crystal; space group; method; ρ(300 K) [μΩ·cm]
cubic Ca2PdPt; Fm-3m; PBEsol; 9.5
hexagonal TaNbC2; P63/mmc; PBEsol; 31.6
LuRh3; Pm-3m; PBEsol; 15.7
cubic La3Al; Pm-3m; PBEsol; 89.9
LiB; P63/mmc; PBEsol; 12.8
CaPdCu2Zn2; Amm2; r²SCAN; 10.4
YbPdH3; Pm-3m; r²SCAN; 8.5
tetragonal SrH (strontium monohydride); P4/nmm; r²SCAN; 12.6
hexagonal Ba2NiIrBr; P-6m2; PBEsol; 96.1
cubic MgIr2Al; Fm-3m; PBEsol; 2.2
tetragonal BaAuSn3; I4mm; PBEsol; 20.3
full-Heusler Ni2ZrIn; -; r²SCAN; 44.9